Computed values

formula, system, method, remark, result
an adlayer of atomic Ti on Si/Ti-terminated Ti5Si3(0001), 1.44 nm² cell, RPBE//rev-vdW-DF2, not checked against measurements; lies above a mixture of thinner and denser layers in rev-vdW-DF2; its magnetic state may differ from rev-vdW-DF2's, "adsorbate formation energy averaged over the layer, 6.9 nm⁻², taking Ti(s) as the zero of energy for Ti 0.04 eV; adsorbate formation energy averaged over the layer, 8.3 nm⁻², taking Ti(s) as the zero of energy for Ti 0.08 eV; adsorbate formation energy averaged over the layer, 9.7 nm⁻², taking Ti(s) as the zero of energy for Ti 0.09 eV; adsorbate formation energy averaged over the layer, 11.1 nm⁻², taking Ti(s) as the zero of energy for Ti 0.10 eV"
adsorbed layer of N atoms on Si-terminated C54-TiSi2(111), surface cell area 1.36 nm², rev-vdW-DF2, not checked against measurements, "E_f per adsorbate at 0.7 nm⁻² (average, referenced to N2(g)) -1.24 eV; E_f per adsorbate at 2.2 nm⁻² (average, referenced to N2(g)) -1.34 eV; E_f per adsorbate at 4.4 nm⁻² (average, referenced to N2(g)) -1.36 eV"
bromine adatom layer on the Al3Sc(111) surface exposing both aluminum and scandium, surface cell area 1.16 nm², rev-vdW-DF2, not checked against measurements, "E_f per adsorbate at 0.9 nm⁻² (average, referenced to Br2(g)) -2.31 eV; E_f per adsorbate at 1.7 nm⁻² (average, referenced to Br2(g)) -2.32 eV; E_f per adsorbate at 3.4 nm⁻² (average, referenced to Br2(g)) -2.27 eV; E_f per adsorbate at 4.3 nm⁻² (average, referenced to Br2(g)) -2.23 eV; E_f per adsorbate at 5.2 nm⁻² (average, referenced to Br2(g)) -2.20 eV; E_f per adsorbate at 6.0 nm⁻² (average, referenced to Br2(g)) -2.16 eV"
an adlayer of NH on Mo/N-terminated β-Mo2N(001), 1.08 nm² cell, rev-vdW-DF2, not checked against measurements; the surface itself rearranges; at best metastable in rev-vdW-DF2, "E_f per adsorbate at 13.0 nm⁻² (average, referenced to NH3(g) and H2(g)) 0.25 eV"
adsorbed CH3O on the (111) surface of rhodium, surface cell area 1.01 nm², optB88-vdW//rev-vdW-DF2, -, "coverage-dependent average formation energy per adsorbate, θ = 7.9 nm⁻², relative to CH4, H2O and H2 in the gas phase 0.95 eV; coverage-dependent average formation energy per adsorbate, θ = 8.9 nm⁻², relative to CH4, H2O and H2 in the gas phase 1.08 eV; coverage-dependent average formation energy per adsorbate, θ = 9.9 nm⁻², relative to CH4, H2O and H2 in the gas phase 1.29 eV"
an adlayer of atomic Nb on Si-terminated NbSi2(10-12), 1.53 nm² cell, r²SCAN+rVV10//rev-vdW-DF2, "not checked against measurements; the surface itself rearranges; at best metastable in rev-vdW-DF2; lies above a mixture of thinner and denser layers in rev-vdW-DF2; may be far too high, as forms that rebuild the surface were set aside", "adsorbate formation energy averaged over the layer, 11.7 nm⁻², taking Nb(s) as the zero of energy for Nb 0.29 eV"
adsorbed SiH3 on the (110) surface of tungsten, surface cell area 1.14 nm², rev-vdW-DF2, -, "E_f per adsorbate at 0.9 nm⁻² (average, referenced to SiH4(g) and H2(g)) -2.32 eV; E_f per adsorbate at 3.5 nm⁻² (average, referenced to SiH4(g) and H2(g)) -2.50 eV; E_f per adsorbate at 4.4 nm⁻² (average, referenced to SiH4(g) and H2(g)) -2.42 eV"
an adlayer of atomic C on Al-terminated Al3Ti(110), 1.4 nm² cell, RPBE//rev-vdW-DF2, not checked against measurements, "E_f per adsorbate at 0.7 nm⁻² (average, referenced to CH4(g) and H2(g)) 2.52 eV"
I overlayer of adatoms on Si-terminated NiSi2(111), surface cell area 1.15 nm², RPBE//rev-vdW-DF2, not checked against measurements, "E_f per adsorbate at 0.9 nm⁻² (average, referenced to I2(g)) -1.07 eV; E_f per adsorbate at 1.7 nm⁻² (average, referenced to I2(g)) -1.08 eV; E_f per adsorbate at 2.6 nm⁻² (average, referenced to I2(g)) -1.06 eV; E_f per adsorbate at 3.5 nm⁻² (average, referenced to I2(g)) -0.95 eV; E_f per adsorbate at 4.3 nm⁻² (average, referenced to I2(g)) -0.89 eV; E_f per adsorbate at 5.2 nm⁻² (average, referenced to I2(g)) -0.79 eV"
overlayer of CN on Al-terminated Al3Ta(110), surface cell area 1.4 nm², rev-vdW-DF2, not checked against measurements; the surface itself rearranges, "coverage-dependent average formation energy per adsorbate, θ = 4.3 nm⁻², relative to CH4, NH3 and H2 in the gas phase 2.07 eV; coverage-dependent average formation energy per adsorbate, θ = 5.7 nm⁻², relative to CH4, NH3 and H2 in the gas phase 2.10 eV"
SiH3 overlayer on δ-Ni2Si(100) with Ni termination (Miller indices for b < a < c), surface cell area 1.05 nm², optB88-vdW//rev-vdW-DF2, not checked against measurements; at best metastable in rev-vdW-DF2, "E_f per adsorbate at 6.7 nm⁻² (average, referenced to SiH4(g) and H2(g)) -0.82 eV"
γ-TiAl(110) (Al termination) with a CH adlayer, surface cell area 1.37 nm², rev-vdW-DF2, not checked against measurements; the surface itself rearranges, "E_f per adsorbate at 8.8 nm⁻² (average, referenced to CH4(g) and H2(g)) 1.13 eV"
an adlayer of CN on Ni/Si-terminated NiSi(111), 1.16 nm² cell, r²SCAN+rVV10//rev-vdW-DF2, not checked against measurements; the surface itself rearranges; at best metastable in rev-vdW-DF2, "coverage-dependent average formation energy per adsorbate, θ = 13.8 nm⁻², relative to CH4, NH3 and H2 in the gas phase 3.55 eV"
adlayer of SiH on Si-terminated PtSi(011) (axes b < a < c), surface cell area 1.58 nm², rev-vdW-DF2, not checked against measurements, "E_f per adsorbate at 0.6 nm⁻² (average, referenced to SiH4(g) and H2(g)) -0.28 eV; E_f per adsorbate at 2.5 nm⁻² (average, referenced to SiH4(g) and H2(g)) -0.47 eV; E_f per adsorbate at 5.1 nm⁻² (average, referenced to SiH4(g) and H2(g)) -0.44 eV; E_f per adsorbate at 7.6 nm⁻² (average, referenced to SiH4(g) and H2(g)) -0.46 eV; E_f per adsorbate at 10.1 nm⁻² (average, referenced to SiH4(g) and H2(g)) -0.45 eV; E_f per adsorbate at 11.4 nm⁻² (average, referenced to SiH4(g) and H2(g)) -0.37 eV"
adsorbed CHC on the (111) surface of platinum, surface cell area 1.29 nm², RPBE//rev-vdW-DF2, -, "E_f per adsorbate at 0.8 nm⁻² (average, referenced to CH4(g) and H2(g)) 3.72 eV"
adsorbed HCOO on the (111) surface of nickel, surface cell area 0.85 nm², RPBE//rev-vdW-DF2, not checked against measurements, "coverage-dependent average formation energy per adsorbate, θ = 1.2 nm⁻², relative to H2O, CH4 and H2 in the gas phase 1.95 eV; coverage-dependent average formation energy per adsorbate, θ = 2.4 nm⁻², relative to H2O, CH4 and H2 in the gas phase 1.94 eV; coverage-dependent average formation energy per adsorbate, θ = 3.5 nm⁻², relative to H2O, CH4 and H2 in the gas phase 1.99 eV; coverage-dependent average formation energy per adsorbate, θ = 4.7 nm⁻², relative to H2O, CH4 and H2 in the gas phase 2.01 eV; coverage-dependent average formation energy per adsorbate, θ = 5.9 nm⁻², relative to H2O, CH4 and H2 in the gas phase 2.19 eV; coverage-dependent average formation energy per adsorbate, θ = 7.1 nm⁻², relative to H2O, CH4 and H2 in the gas phase 2.31 eV"
layer of adsorbed NH on Si-terminated TiSi(210) (lattice parameters b < c < a), surface cell area 0.97 nm², rev-vdW-DF2, not checked against measurements, "E_f per adsorbate at 12.3 nm⁻² (average, referenced to NH3(g) and H2(g)) -0.45 eV"
layer of O adatoms on the (211) surface of Ir, surface cell area 1.09 nm², rev-vdW-DF2, -, "E_f per adsorbate at 14.6 nm⁻² (average, referenced to O2(g)) -1.52 eV; E_f per adsorbate at 16.4 nm⁻² (average, referenced to O2(g)) -1.43 eV"
H overlayer of adatoms on Si-terminated TaSi2(10-12), surface cell area 1.53 nm², RPBE//rev-vdW-DF2, not checked against measurements, "E_f per adsorbate at 0.7 nm⁻² (average, referenced to H2(g)) -0.22 eV; E_f per adsorbate at 2.0 nm⁻² (average, referenced to H2(g)) -0.21 eV; E_f per adsorbate at 3.9 nm⁻² (average, referenced to H2(g)) -0.12 eV; E_f per adsorbate at 7.9 nm⁻² (average, referenced to H2(g)) -0.10 eV; E_f per adsorbate at 9.8 nm⁻² (average, referenced to H2(g)) -0.10 eV; E_f per adsorbate at 13.8 nm⁻² (average, referenced to H2(g)) -0.09 eV"
adlayer of Me-amd on Al-terminated θ-CuAl2(001), "1.83 nm² cell, Me-amd: N,N'-dimethylacetamidinate", r²SCAN+rVV10//rev-vdW-DF2, "not checked against measurements; the surface itself rearranges; a forced packing, past saturation", "coverage-dependent average formation energy per adsorbate, θ = 4.4 nm⁻², relative to CH4, NH3 and H2 in the gas phase 4.12 eV"
adlayer of iPr-amd on Si-terminated CoSi2(111), "1.49 nm² cell, iPr-amd: N,N'-diisopropylacetamidinate", optB88-vdW//rev-vdW-DF2, not checked against measurements, "coverage-dependent average formation energy per adsorbate, θ = 0.7 nm⁻², relative to CH4, NH3 and H2 in the gas phase 5.13 eV; coverage-dependent average formation energy per adsorbate, θ = 1.3 nm⁻², relative to CH4, NH3 and H2 in the gas phase 5.14 eV; coverage-dependent average formation energy per adsorbate, θ = 2.0 nm⁻², relative to CH4, NH3 and H2 in the gas phase 5.53 eV; coverage-dependent average formation energy per adsorbate, θ = 2.7 nm⁻², relative to CH4, NH3 and H2 in the gas phase 6.10 eV"
an adlayer of atomic N on Al/Co-terminated CoAl(110), 0.91 nm² cell, rev-vdW-DF2, not checked against measurements, "E_f per adsorbate at 1.1 nm⁻² (average, referenced to N2(g)) -0.80 eV"
an adlayer of SiH on Si-terminated hexagonal MoSi2(10-11), 1.07 nm² cell, optB88-vdW//rev-vdW-DF2, not checked against measurements, "E_f per adsorbate at 13.1 nm⁻² (average, referenced to SiH4(g) and H2(g)) -0.02 eV; E_f per adsorbate at 14.1 nm⁻² (average, referenced to SiH4(g) and H2(g)) 0.07 eV"
an adlayer of NH on Ru/Si-terminated CsCl-type RuSi(110), 0.97 nm² cell, optB88-vdW//rev-vdW-DF2, not checked against measurements; lies above a mixture of thinner and denser layers in rev-vdW-DF2, "E_f per adsorbate at 6.2 nm⁻² (average, referenced to NH3(g) and H2(g)) -0.05 eV; E_f per adsorbate at 8.2 nm⁻² (average, referenced to NH3(g) and H2(g)) -0.01 eV"
"F/ε-TaN(10-11) (atomic adlayer, N-terminated substrate)", surface cell area 1.12 nm², optB88-vdW//rev-vdW-DF2, not checked against measurements; the surface itself rearranges, "E_f per adsorbate at 14.3 nm⁻² (average, referenced to F2(g)) -4.13 eV"
an adlayer of SiH on Co(0001), 0.85 nm² cell, RPBE//rev-vdW-DF2, not checked against measurements, "E_f per adsorbate at 1.2 nm⁻² (average, referenced to SiH4(g) and H2(g)) -0.52 eV; E_f per adsorbate at 9.4 nm⁻² (average, referenced to SiH4(g) and H2(g)) -0.77 eV; E_f per adsorbate at 11.8 nm⁻² (average, referenced to SiH4(g) and H2(g)) -0.58 eV; E_f per adsorbate at 14.1 nm⁻² (average, referenced to SiH4(g) and H2(g)) -0.45 eV; E_f per adsorbate at 15.3 nm⁻² (average, referenced to SiH4(g) and H2(g)) -0.35 eV; E_f per adsorbate at 18.8 nm⁻² (average, referenced to SiH4(g) and H2(g)) 0.26 eV"
nitrogen adatom layer on the RhAl(110) surface exposing both aluminum and rhodium, surface cell area 1.01 nm², r²SCAN+rVV10//rev-vdW-DF2, not checked against measurements; the surface itself rearranges, "E_f per adsorbate at 5.9 nm⁻² (average, referenced to N2(g)) 0.12 eV; E_f per adsorbate at 7.9 nm⁻² (average, referenced to N2(g)) 0.22 eV; E_f per adsorbate at 9.9 nm⁻² (average, referenced to N2(g)) 0.26 eV; E_f per adsorbate at 11.9 nm⁻² (average, referenced to N2(g)) 0.33 eV"
cyclopentadienyl (Cp) adlayer on Mo(111), surface cell area 1.2 nm², rev-vdW-DF2, "not checked against measurements; a forced packing, past saturation", "E_f per adsorbate at 5.0 nm⁻² (average, referenced to CH4(g) and H2(g)) 4.94 eV; E_f per adsorbate at 5.8 nm⁻² (average, referenced to CH4(g) and H2(g)) 8.62 eV"
atomic I adlayer on the Si-terminated ZrSi2(021) surface (c < a < b), surface cell area 0.92 nm², RPBE//rev-vdW-DF2, not checked against measurements; the surface itself rearranges; at best metastable in rev-vdW-DF2, "E_f per adsorbate at 7.6 nm⁻² (average, referenced to I2(g)) -0.70 eV"
adlayer of CHC on Si-terminated IrSi(011) (axes b < a < c), surface cell area 1.57 nm², rev-vdW-DF2, not checked against measurements; the surface itself rearranges, "E_f per adsorbate at 5.1 nm⁻² (average, referenced to CH4(g) and H2(g)) 3.53 eV; E_f per adsorbate at 7.6 nm⁻² (average, referenced to CH4(g) and H2(g)) 3.64 eV; E_f per adsorbate at 12.1 nm⁻² (average, referenced to CH4(g) and H2(g)) 4.00 eV"
NH* adlayer on Sc–Si-terminated ScSi(010) (axis lengths c < a < b), surface cell area 1.16 nm², r²SCAN+rVV10//rev-vdW-DF2, not checked against measurements; the surface itself rearranges, "E_f per adsorbate at 8.6 nm⁻² (average, referenced to NH3(g) and H2(g)) -0.63 eV; E_f per adsorbate at 10.3 nm⁻² (average, referenced to NH3(g) and H2(g)) -0.65 eV"
adlayer of Cp on Si-terminated tetragonal WSi2(112), surface cell area 1.66 nm², rev-vdW-DF2, "not checked against measurements; the surface itself rearranges; at best metastable in rev-vdW-DF2; a forced packing, past saturation", "E_f per adsorbate at 5.4 nm⁻² (average, referenced to CH4(g) and H2(g)) 5.89 eV"